DFT results

According to r²SCAN on HSE06 geometries, vanadium incorporated on the Al sublattice in 2H-AlN (charge -1, spin 3/2, about C1 symmetry) has a total spin-up minus spin-down population of the Al atoms of 0.20 electrons, a total spin-up minus spin-down population of the N atoms of 0.29 electrons and a total spin-up minus spin-down population of the V atoms of 2.51 electrons.